Simulation summary

Calculations on a 6-atom Ir cluster on Ta(110) (unreacted with the surface) with DFT (PBEsol) (remark: the same calculation in r2SCAN+rVV10 missed its lab check) yield an energy of the heaped or upright form less the flat-lying form of 2.99 eV. With r2SCAN meta-GGA, we obtain for a Zn atom (bonded to 4 O; 2.58 Å from the defect) at interstitial H (charge +1; as a hydroxyl; nearest metals In at 2.3 Å, In at 2.6 Å, Zn at 2.6 Å, In at 2.6 Å and In at 2.8 Å) in amorphous 4:1:1 indium-gallium-zinc oxide (remark: such values missed their lab check; a learned potential made the glass) a ⁶⁷Zn NMR quadrupolar coupling parameter C_Q of -27.8 MHz and an electric-field-gradient (EFG) asymmetry η of 0.61. With scalar-relativistic Hartree-Fock, we obtain for a pair of neutral K and Sn atoms in vacuum (lowest electronic state found, relative to the separate atoms) (remark: not checked against measurements) an interaction energy at a separation of 0.25 Å of 9877.4 eV, an interaction energy at a separation of 0.3 Å of 6561.4 eV, an interaction energy at a separation of 0.35 Å of 4428.5 eV, an interaction energy at a separation of 0.4 Å of 3114.8 eV, an interaction energy at a separation of 0.45 Å of 2266.4 eV and an interaction energy at a separation of 0.5 Å of 1697.1 eV. With scalar-relativistic CCSD(T), we obtain for a pair of neutral Ca and Ta atoms in vacuum (lowest electronic state found, relative to the separate atoms) (remark: not checked against measurements; lacks spin-orbit coupling, which matters here; less sure, as one determinant describes the pair poorly) an interaction energy at a separation of 2.2 Å of 1.531 eV. With PBEsol on rescaled r²SCAN geometries, we obtain for an unsupported nanowire of diameter 0.48 nm with its axis along [21̄1̄0], made of NbSi₂ in P6₂22 (6 atoms per repeat, as Nb2Si4) (remark: this method missed its lab check on elements' work functions; partly reconstructed from the ideal cut; counted from a Fermi level inside its gap) a work function of 4.34 eV. Calculations on interstitial C in diamond-cubic Ge in Fd-3m (at the measured lattice, charge 0, Cs symmetry, local vibrational mode: the 3rd highest of 3) with r2SCAN meta-GGA (remark: the ground state's spin is unsure) yield a harmonic isotope shift ν(¹³C) − ν(¹²C) for substitution of the defect C atom of -3.5 1/cm. With HSE06 on r²SCAN+rVV10 geometries, we obtain for an m-ZrO₂ (001) slab in vacuum (P21/c, 3 cation layers) (bare) (remark: this method missed its lab check; it may have no barrier to the lower form; only metastable; the k-mesh can miss a band edge) an ionization energy from the bulk VBM at the surface with the higher vacuum level of 8.39 eV and an IP (bulk VBM, lower-vacuum-level side) of 8.18 eV. With RPBE, we obtain for RhMg₂ in I4/mmm (remark: not checked against measurements) an a-axis Drude plasma energy squared of 23.5 eV² and a (ħω_p,c)² of 36.3 eV². With HSE06 hybrid DFT, we obtain for As on Ga's site in zinc-blende GaP in F-43m (charge +2) an As self-force constant (same in all directions) of 13.8 eV/Å². With r2SCAN meta-GGA, we obtain for paired Hf and Al vacancies in AlHf in Cmcm (remark: this method missed its lab check on diffusion in compounds) a defect formation energy (effective), E_f^eff, for the on-stoichiometry crystal at 300 °C of 4.64 eV. With r2SCAN meta-GGA, we obtain for the Ti_Al defect in ScAl₃ in Pm3̄m a Ti Bader charge of 0.69 e, a Ti site moment, m(Ti) of 1.28 μB, a trace of the relaxation volume tensor of 6.1 Å3, a minimum Ti-Al distance of 2.85 Å and a minimum Ti-Sc distance of 2.93 Å. Calculations on H adatom on the Ru(0001) surface with an initial H areal density of 13.8 nm⁻² (1.02 nm² cell) with optB88-vdW//rev-vdW-DF2 (remark: the same calculation in rev-vdW-DF2 missed its lab check on clean surfaces) yield a ΔE_f (vs. H₂(g)) of -0.44 eV and an adsorption energy relative to that on the clean surface (positive = destabilized) of 0.11 eV. Calculations on bis(cyclopentadienyl)dihydridomolybdenum adsorbed on a full inhibitor layer of aniline (bound by aniline → C6H6N* + ½ H2; 2.0 per nm²), less one molecule per cell, on bare W(110) (1.48 nm² cell) with transition-state theory on r²SCAN+rVV10 (remark: not checked against measurements; with estimated vibrations) yield an activation energy of non-dissociative desorption at 250 °C (Arrhenius) of 4.86 eV, a log₁₀ of the Arrhenius prefactor for desorption of the intact molecule, in s⁻¹, at 250 °C of 17.9, a decadic logarithm of the molecular desorption rate constant in s⁻¹ at 150 °C of -40.0, a decadic logarithm of the molecular desorption rate constant in s⁻¹ at 250 °C of -28.9 and a decadic logarithm of the molecular desorption rate constant in s⁻¹ at 350 °C of -21.4. With HSE06-D3(BJ)//r²SCAN+rVV10, we obtain for the reaction O-SiMe3* + OH → O-SiMe2(CH2)* + H2O (hydrogen abstraction by a radical; following O-H* + SiMe3(NMe2) → O-SiMe3* + HNMe2; the grafted Si is bonded to one O of the surface) on α-cristobalite SiO2(101) with 4.9 single silanols per nm² (1.63 nm² cell) (remark: not checked against measurements; no saddle was found) an overall activation energy, largest rise from any state to a later one, with desorption included of 0.11 eV. With RPBE ΔSCF on r²SCAN+rVV10 geometries, we obtain for an Al atom (bonded to 3 C, and to 2 Ru and Al of the surface) of intact adsorbed AlEt3 on clean RuAl(110) (coverage 1.00 per nm²) (remark: its lab check passed, but had no case like this) an Al 2p3/2 core-level shift with respect to the substrate line of 0.61 eV. Calculations on the reaction O-H* + HfCl4 → O-HfCl3* + HCl at a full inhibitor layer of acetylacetone (enol) (bound by Hacac + OH* → C5H7O2* + H2O; 3.3 per nm²) on a-HfO₂ slab with 6.7 surface OH per nm² (1.19 nm² cell) with r²SCAN+rVV10 (remark: one patch of a glass that a learned potential made) yield a TS bond length of the reacting H–Cl pair of 1.81 Å, a TS bond length of the reacting Hf–O pair of 2.05 Å, a minimum reacting O-H separation at the transition state among 3 of 1.01 Å, a longest of the 3 reacting O–H distances at the transition state of 2.82 Å and a TS bond length of the reacting Hf–Cl pair of 3.31 Å.